Computed values

Crystal & Symmetry & Case & Functional & Remark & Result \\
\hline
(111)-oriented cubic strontium fluoride surface & Fm-3m & thickness t = 6.7 Å & PBEsol+D3(BJ) & - & electron affinity χ 0.4 eV \\
monoclinic AlB2Ga2N8Sc3 & C2 & - & MACE-MPA-0 (machine-learned potential) & doubtful: it relaxed to a cell whose proportions differ from the given one's by over 8% & GH 67.90 GPa; Young's modulus (Voigt–Reuss–Hill average) 180.1 GPa; highest phonon frequency at q = 0 for the cell used in the calculation 714.7 1/cm; excess enthalpy over a mechanical mixture of Aem2 GaAl2BN4 and Aem2 GaSc2BN4 114.9 meV per atom; νH 0.326; longitudinal wave speed cL in a polycrystal 7.895 km/s \\